PBEsol on r2SCAN+rVV10 geometries run on Zr dopant on the Hf site at the 180° (110) domain wall in orthorhombic Pca2_1 Hf0.5Zr0.5O2, with the tetragonal pattern reversed and the polar layers in register, cations ordered in planes that alternate along c, charge 0, defect at (0, 0, 0) of the non-polar parent's cell, one defect per 74 Å² of wall, wall moving with oxygen crossing the cation plane (remark: not checked against measurements; depends on the cell's width) finished: domain-wall step barrier through the defect, easier direction = 0.217 eV, energy barrier for the domain wall to step through the defect in the harder direction = 0.217 eV, largest overall uphill energy for the domain wall to get past the defect, easier of the two directions = 0.257 eV, overall activation energy for the domain wall to cross the defect, harder direction = 0.258 eV, DW migration barrier, defect-free, same wall area = 0.256 eV
LDA on r2SCAN+rVV10 geometries run on a vacancy of O at the 180° domain wall on (100) in polar orthorhombic (Pca21) HfO2, with the tetragonal pattern reversed and the polar layers in register, charge 0, defect at (0.25, 0.25, 0.25) of the non-polar parent's cell, 4-fold O site, one defect per 51 Å² of wall, wall moving with oxygen crossing the cation plane (remark: not checked against measurements) finished: domain-wall step barrier through the defect, easier direction = 0.083 eV, energy barrier for the domain wall to step through the defect in the harder direction = 0.256 eV, largest overall uphill energy for the domain wall to get past the defect, easier of the two directions = 0.256 eV, overall activation energy for the domain wall to cross the defect, harder direction = 0.257 eV, DW migration barrier, defect-free, same wall area = 0.124 eV